1. Ba1 Bi1 Po3 (P4/nmm): DFT (r2SCAN) α_sol (flat surface) 35 %, plasmonic quality factor −ε1/ε2 at 633 nm 0.32, R at 633 nm 68 %, T_vis (daylight, 10 nm thick film) 51 %